Calculated properties

| formula | symmetry | system | functional | remark | result |
|---|---|---|---|---|---|
| ZrMoZn6 | P4/mmm | - | r²SCAN | - | mean density of states in a window of roughly ±0.2 eV centred on E_F 0.614 states/eV per atom |
| cubic Zr₂CrAu | Fm3̄m | - | HSE06 | doubtful: a missing or small moment may come from starting with too little spin, or none | average volume per atom 18.3 Å³ per atom |
| orthorhombic LuScTe₂BrCl | Pmm2 | ε_biax = +3% in the (001) plane, all other strains zero | PET-OMAD-S+D3(BJ) (machine-learned potential) | without LO-TO splitting | highest Γ-point phonon frequency 270 cm⁻¹ |
| trigonal Hf₂Zr₂O | P3̄m1 | - | HSE06 | without LO-TO splitting | highest Γ-point phonon frequency 429 cm⁻¹ |
| trigonal In₃Al₃N₂As₄ | P3m1 | - | r²SCAN | - | softest optical mode frequency at q = 0 (negative if unstable) -63.27 cm⁻¹ |
| tetragonal Lu₂ZrP₃ | I4/mmm | - | PBEsol | doubtful: it relaxed to a cell whose proportions differ from the given one's by over 8% | calculated band-gap energy 0.00 eV |
| tetragonal BeZnGe₂As₄ | I4̄ | uniaxial [110] strain of +0.5% | SevenNet-l3i5+D3(BJ) (machine-learned potential) | - | softest optical mode frequency at q = 0 (negative if unstable) 70.26 cm⁻¹ |
| orthorhombic Rb₄AlGa₃Si₂Ge₂ | Imm2 | uniaxial [001] strain of +2.4% | PBEsol | without LO-TO splitting | highest Γ-point phonon frequency 417 cm⁻¹ |